Calculated properties

Within r2SCAN with HSE06 band edges, SiGe (001) contacted by NiSi<sub>2</sub> is found to have an electron barrier of 0.79 eV and a hole barrier of 0.24 eV.

InGaP<sub>2</sub> (001) contacted by Ta<sub>2</sub>Ni was studied in r2SCAN with HSE06 band edges (remark: this method failed its lab check), where its electron barrier equals 0.71 eV and its hole barrier equals 1.02 eV.

Within r2SCAN+rVV10 with HSE06 band edges, a NbGa<sub>3</sub> (001) (I4/mmm) contact on Mg<sub>2</sub>Si (111) (Fm-3m) (remark: this method failed a lab check: a barrier's change between two metals on one substrate) is found to have an electron barrier of -0.03 eV and a hole barrier of 0.57 eV.

Within r2SCAN with HSE06 band edges, Si (110) contacted by C<sub>49</sub>-TiSi<sub>2</sub>, with interfacial Cl (remark: this method failed its lab check) is found to have an electron barrier of 0.34 eV and a hole barrier of 0.78 eV.

a MoSi<sub>2</sub> (110) (I4/mmm) contact on BaCu<sub>2</sub>S<sub>2</sub> (001) (Pnma) was studied in r2SCAN+rVV10 with HSE06 band edges (remark: this method failed a lab check: a barrier's change between two metals on one substrate), where its electron barrier equals 1.40 eV and its hole barrier equals 0.63 eV.

6H-SiC (0001) contacted by YAs was studied in r2SCAN with HSE06 band edges (remark: this method failed its lab check), where its electron barrier equals 1.43 eV and its hole barrier equals 1.48 eV.

Within r2SCAN with HSE06 band edges, AlN (0001) contacted by VPd<sub>2</sub> (remark: this method failed its lab check) is found to have an electron barrier of 2.81 eV and a hole barrier of 2.80 eV.

InGaP<sub>2</sub> (001) contacted by TaNi<sub>2</sub> was studied in r2SCAN with HSE06 band edges (remark: this method failed its lab check), where its electron barrier equals 0.78 eV and its hole barrier equals 0.96 eV.